First-principles data

Q: What does r2SCAN+rVV10 give for Ga₂AlAsTe₃ [No. 8] (at 600 K)?
A: The phononic part of the thermal conductivity for heat flow along the crystallographic a axis is 2.2 W m-1 K-1, the b-axis lattice thermal conductivity is 3.9 W m-1 K-1 and the LTC along the c-axis is 2.0 W m-1 K-1.